The reaction [C2H3O2]* + Mo(NtBu)2(NMe2)2 → NMe2* + [C2H3O2]Mo(NtBu)2(NMe2) (Mo(NtBu)2(NMe2)2 = bis(tert-butylimido)bis(dimethylamido)molybdenum) at a full inhibitor layer of acetic acid (bound by AcOH + NH2* → C2H3O2* + NH3; 4.3 per nm²), less one molecule per cell, on a-Si3N4 with an areal density of 4.3 per nm² for NH2 and 4.3 per nm² for NH (A = 1.16 nm², P = 10 Pa) was studied in transition-state theory on HSE06-D3(BJ)//r²SCAN+rVV10 (remark: not checked against measurements; an unconfirmed saddle; its edge-sharing tetrahedra may be unusually reactive; one patch of a glass that a learned potential made; the slab has a lower form; with estimated vibrations), where its log10 of the rate constant of the reaction from the adsorbed state in s⁻¹ (250 °C) equals -14.8.
The reaction Si(OH)(OtBu)3 → C12H27O4Si* + H* (by O-H scission, opening one of the surface's Si-O bonds; Si(OH)(OtBu)3 = tris(tert-butoxy)(hydroxy)silane) on methylated a-SiO2 (SiOCH model) with 2.8 Si-CH3 and 1.4 OH per nm² (A = 1.45 nm², P = 10 Pa) was studied in transition-state theory on ωB97M-V//r²SCAN+rVV10 (remark: r2SCAN+rVV10 missed its lab check on sticking probabilities; a lower path may exist; one patch of a glass that a learned potential made; the slab may have a lower form; with estimated vibrations), where its log10 of the rate constant of the reaction from the adsorbed state in s⁻¹ (250 °C) equals -2.2.